Simulation summary

When polar orthorhombic (Pca21) Hf<sub>0.5</sub>Zr<sub>0.5</sub>O<sub>2</sub> with Sr on 3.12% of the cation sites and compensating vacancies on 1.56% of the O sites (biaxially strained (-2%) (111) film, single Zr<sub>16</sub>Hf<sub>15</sub>SrO<sub>63</sub> SQS, coherent polarization reversal through the tetragonal structure) is calculated with DFT-LDA (remark: not checked against measurements; the tetragonal structure is distorted), the switching barrier is 52.0 meV per formula unit, the energy of the reversed state relative to the start, with the dopants left in place is 39.3 meV per formula unit and the spontaneous polarization (half the charge switched along c) is 54.4 μC/cm². When one impact of a neutral 50 eV Ar atom on bare Cu(111) (incident at 55° from the normal, on a line that passes 1.03 Å from Cu at the top and 1.82 Å from Cu at the top, slab at 0 K, depths below the host's highest atom, negative above it) is calculated with r2SCAN molecular dynamics (remark: one trajectory, not a mean), the distance from the projectile to its nearest atom (at 26.1 fs) is 1.85 Å, the distance from the projectile to its nearest atom (at 30.6 fs) is 1.46 Å, the distance from the projectile to its nearest atom (at 31.6 fs) is 1.44 Å, the distance from the projectile to its nearest atom (at 45.8 fs) is 1.72 Å, the distance from the projectile to its nearest atom (at 66 fs) is 2.55 Å and the distance from the projectile to its nearest atom (at 80.8 fs) is 3.24 Å. When MoCp2Cl2 adsorbed on Mo(110) precovered with 14.3 Zn per nm² (surface cell area 1.75 nm²) is calculated with r2SCAN+rVV10//rev-vdW-DF2 (remark: the same calculation in rev-vdW-DF2 missed its lab check on clean surfaces), the adsorption energy (negative if bound) is -1.51 eV. When a Fe-for-Hf substitution (Fe<sub>Hf</sub>) in hafnium silicate (I4<sub>1</sub>/amd) (charge +1, spin 7/2, about C1 symmetry, nucleus: Fe with 6 O at 1.98 to 2.18 Å, part of the defect and with the most spin) is calculated with DD-PBE0 on HSE06 geometries, the net spin on the atom (in its Voronoi cell) is 4.356 electrons. We ran r2SCAN+rVV10 on the band of the twist of CH2 bonded to C and Ru (mixed with the C-C stretch of CH bonded to two C and Pt; bend of CH bonded to two C and Pt; one mode per cell) at the reacting site after the step Pt(MeCp)Me3 → C9H15Pt* + H* (Pt(MeCp)Me3 dissociates at a C-H bond of the ring's methyl) on Ru(0001), with a quarter layer of O in hcp hollows (2×2) (cell area 1.0 nm²) (remark: the product may have lower forms) and found that its share of the named motion in the band is 33 %. We ran DD-PBE0 on HSE06 geometries on the complex formed by a B-for-Ga substitution and an Al-for-Ga substitution (B<sub>Ga</sub>–Al<sub>Ga</sub>) in wurtzite gallium nitride (P6<sub>3</sub>mc) (charge +1, spin 1/2, about Cs symmetry, nucleus: Ga with 4 N at 1.93 to 2.05 Å, 5.21 Å from the atom with the most spin) and found that its quadrupole coupling eQVzz/h of ⁶⁹Ga is 24.6 MHz and its net spin on the atom (in its Voronoi cell) is 0.001 electrons. When gaseous VEt3(OH) (name: triethyl(hydroxo)vanadium) is calculated with ωB97M-V without VV10//ωB97X-D3(BJ), the dipole moment is 0.93 D. When an N atom (in C10H31N5Ta; bonded to H, 2 C and Ta; donating an H bond to O) of reacted Ta(NMe2)5 (turned into C10H31N5Ta (with H from the slab, on Hf and O)) on hydroxylated monoclinic HfO2(-111), with 2.3 terminal OH and 2.3 bridging OH per nm² (coverage 0.76 per nm²) is calculated with r2SCAN ΔSCF on r2SCAN+rVV10 geometries (remark: not checked against measurements; other products may be lower), the core-level N 1s binding-energy shift (relative to N bonded to 2 C and Ta in gaseous Ta(NMe2)5, a mean over 5 such atoms) is 1.74 eV, the initial-state part of the N 1s shift (relative to N bonded to 2 C and Ta in gaseous Ta(NMe2)5, a mean over 5 such atoms) is 2.03 eV and the final-state (screening) part of the N 1s shift (relative to N bonded to 2 C and Ta in gaseous Ta(NMe2)5, a mean over 5 such atoms) is -0.29 eV.